Task: estimate the CCSD(T)-corrected RPA+rSE//r²SCAN+rVV10 result for SiH4 on am-SiO2 with a surface Si-CH3 concentration of 4.1×10¹⁴ cm⁻² (molecular adsorbate, areal density 0.69 nm⁻²) (remark: not checked against measurements; one small patch, and a learned potential made the glass).
Answer: adsorption energy (negative if bound) -0.26 eV